Calculated properties

## O vacancy with added H near the amorphous La2O3/amorphous SiO2 interface, in the amorphous La2O3, 1.8 Å away from interface 1
r2SCAN results
remark: one site in one model; the passivant doesn't stay bonded at the defect; includes a wider rearrangement of the stack; an unsure charge correction; the same calculation in HSE06 missed its lab check
Et − Ev (+3/+1), a-La2O3: 2.39 eV

## V_O near the a-La2O3/a-HfO2 interface, distance to interface 1 = 5.4 Å, in a-HfO2, Hf coordination number 3
HISS results
remark: one site in one model; a metastable level in HSE06; not converged with the cell's size; the same calculation in HSE06 missed its lab check
Et − Ev (+1/0), a-La2O3: 4.09 eV